Computed values

- Mg2Au2Ga (space group Immm), (010) in-plane biaxial strain of +3%: GGA-PBEsol volume 19.3 Å³ per atom
- Y3ZrRh4 (space group P4/mmm), +1% biaxial strain in the (001) plane: PET-OMAD-S (machine-learned potential) energy relative to the unstrained cell 1.528 meV/atom, mean in-plane stress, positive in tension 1.281 GPa
- LuZrInAl (space group P4mm): HSE06 hybrid DFT energy of formation -0.43 eV per atom
- CuZrP2 (space group P4/nmm), at 6 GPa: GGA-PBEsol volume 14.1 Å³ per atom
- Ni3Au2AgBi2 (space group Amm2): r2SCAN meta-GGA energy of formation 0.26 eV per atom
- Mg2CoSn (space group P63/mmc), (0001) in-plane biaxial strain of +1%: r2SCAN meta-GGA strain normal to the (0001) plane -0.658 %
- Ca2ZrO4 (space group I4/mmm): GGA-PBEsol volume 14.2 Å³ per atom
- La2Zr2O7 (space group C2/m), under biaxial strain of +3% in the (001) plane, other dimensions fixed: GGA-PBEsol energy relative to the unstrained cell 24.28 meV/atom, mean in-plane stress, positive in tension 7.043 GPa